DFT results

ωB97M-V without VV10//ωB97X-D3(BJ) predicts that gaseous AlH2(SiMe3) (name: dihydrido(trimethylsilyl)aluminium) has a μ of 1.12 D. ωB97M-V without VV10//ωB97X-D3(BJ) predicts that gaseous Li(dmae) (name: (2-dimethylaminoethoxo)lithium) has a μ of 5.55 D. ωB97X-D3(BJ) gives gaseous MoO2(CH3)Cl a dipole moment μ of 2.48 D. PBE0-D3(BJ) predicts that gaseous WF5I has an electric dipole moment of 1.68 D, a HOMO energy level of -8.80 eV, a computed E_LUMO − E_HOMO of 4.07 eV, a ZPE of 32.9 kJ mol⁻¹, an absolute entropy at 298 K (standard state) of 398 J/(mol K) and a harmonic ν̃ of the most intense IR band of 702 cm-1.